DFT (PBEsol) predicts that monoclinic indium niobate has a static dielectric constant of 20.9.
r2SCAN meta-GGA gives BaC$_2$N$_2$S$_2$ [C2/c] a static dielectric constant of 7.0.
r2SCAN+D3(BJ)-ATM gives AlGaSe$_5$ [I$\bar{4}$] (external pressure of 2 GPa) a static dielectric constant of 20.9.
DFT (PBEsol) gives GeSn$_2$C$_3$ [P3m1] (remark: doubtful) a static dielectric constant of 13.1.
DFT (PBEsol) predicts that Be2STe [I-42d] (+3.6% biaxial strain in the (001) plane, other dimensions held) has a static dielectric constant of 8.8.
DFT (PBEsol) gives Ba$_2$Ga$_2$TaNbO$_{10}$ [P$\bar{1}$] (biaxial ε$_∥$ = +2.4%, (001) plane) a static dielectric constant of 27.6.
DFT (PBEsol) gives NaYOsH$_6$ [F$\bar{4}$3m] (external pressure of 12 GPa) a static dielectric constant of 10.2.
DFT (PBEsol) gives GaAl$_6$As$_5$P$_2$ [R3m] a static dielectric constant of 11.7.
r2SCAN meta-GGA predicts that ZnCdSSe [Cm] (biaxial ε$_∥$ = -0.5%, (001) plane) has a static dielectric constant of 9.2.
DFT (PBEsol) gives Sc2SnSiO7 [Cm] (on the lattice of Sc2SnGeO7) a static dielectric constant of 12.2.
r2SCAN meta-GGA predicts that FrLuSe2 [R-3m] (-0.8% biaxial strain in the (10-10) plane) has a static dielectric constant of 12.0.
Measurements on SiC (phase not stated) find a static permittivity of 10.03. r2SCAN meta-GGA predicts that 33R-silicon carbide [R3m] has a static dielectric constant of 9.9.
DFT (PBEsol) predicts that K$_2$MgSiS$_4$ [I$\bar{4}$2m] has a static dielectric constant of 7.8.
DFT (PBEsol) gives CaCd$_2$Al$_2$Se$_6$ [P1] a static dielectric constant of 10.1.
r2SCAN+D4 gives RbNaAuBi [Ama2] (remark: doubtful) a static dielectric constant of 16.6.
When unstrained ZnS (β, F-43m) is measured, the static permittivity is 8.3. DFT (PBEsol) predicts that 4H-ZnS [P63mc] (-2% uniaxial strain along [11-20]) has a static dielectric constant of 8.8.
DFT (PBEsol) gives Ag$_2$SiS$_3$ [Cmc2$_1$] a static dielectric constant of 10.0.
DFT (PBEsol) gives MgZnCd$_2$Te$_4$ [Cm] (+3% biaxial strain in (010), no Poisson relaxation) (remark: doubtful) a static dielectric constant of 11.7.
DFT (PBEsol) gives NaScPb$_2$O$_6$ [R3] (+1% biaxial strain in (10$\bar{1}$0), no Poisson relaxation) (remark: doubtful) a static dielectric constant of 16.9.
r2SCAN meta-GGA gives Na2SbO3F [I4mm] a static dielectric constant of 24.2.
DFT-LDA predicts that Be2SeTe [I-42d] has a static dielectric constant of 8.2.
r2SCAN+D3(BJ) predicts that Ga$_5$N$_3$O$_3$ [Pmm2] has a static dielectric constant of 9.0.
r2SCAN+D3(BJ)-ATM gives AgZnAsSe4 [I-4] (remark: doubtful) a static dielectric constant of 12.2.
r2SCAN meta-GGA gives Na2TeO4 [I4/mmm] a static dielectric constant of 37.4.
DFT (PBEsol) gives AgAlSnS$_4$ [I$\bar{4}$] (biaxial ε$_∥$ = +1.6%, (001) plane) a static dielectric constant of 9.6.
r2SCAN meta-GGA predicts that rubidium hydrosulfide [P2$_1$/m] (biaxial ε$_∥$ = +0.75%, (010) plane) has a static dielectric constant of 5.9.
r2SCAN meta-GGA predicts that Ca$_2$InSbO$_6$ [C2/m] has a static dielectric constant of 31.3.
r2SCAN meta-GGA predicts that TlHF$_2$ [R$\bar{3}$m] (uniaxial [0001] strain of +1%) (remark: doubtful: two programs disagree under PBEsol) has a static dielectric constant of 24.7.
As measured, AlNbO4 (C2/m) has a static permittivity of 12 (ceramic, at microwave frequency). DFT (PBEsol) predicts that AlNbO4 [F-43m] has a static dielectric constant of 3.9.
DFT (PBEsol) gives Cs₂AsBr₅ [I4mm] a static dielectric constant of 7.3.
DFT (PBEsol) predicts that Sr3Ca3SnS8 [R-3m] (+3% uniaxial strain along [11-20], other dimensions held) (remark: doubtful) has a static dielectric constant of 11.6.
DFT (PBEsol) gives orthorhombic AgCNS (biaxial ε$_∥$ = -3%, (001) plane) a static dielectric constant of 7.0.